Simulation summary

Li2ZrTe3 (C2/m) by BEEF-vdW → density 5.10 g/cc